Calculated properties

## freestanding (101)-oriented HfO$_2$ thin film 4 cation layers thick, cut from the ferroelectric orthorhombic Pca2_1 phase, polar axis c, 1×2 cell, with 1 × (O²⁻ added on the positive face and O²⁻ taken off on the negative face) per 73 Å² cell
r2SCAN on r2SCAN+rVV10 geometries results
remark: not checked against measurements
E$_{rel}$ of the parent crystal (reference: bulk monoclinic P21/c): 61.7 meV per cation

## freestanding (101)-oriented ZrO$_2$ thin film 4 cation layers thick, cut from the ferroelectric orthorhombic Pca2_1 phase, polar axis c, bare
r2SCAN+rVV10 results
remark: not checked against measurements
E$_{rel}$ of the parent crystal (reference: bulk monoclinic P21/c): 34.8 meV per cation
E$_{vac}$(P+ face) − E$_{vac}$(P− face): -0.98 eV

## freestanding (110)-oriented tetragonal Hf$_{0.5}$Zr$_{0.5}$O$_2$ (P42/nmc) thin film with a thickness of 7 cation layers, indexed on a 3.6 × 3.6 × 5.2 Å cell, Hf and Zr in alternate planes, bare
one-shot HSE06 on r2SCAN+rVV10 orbitals and geometries results
remark: not checked against measurements
E$_{rel}$ of the parent crystal (reference: bulk monoclinic P21/c): 125.9 meV per cation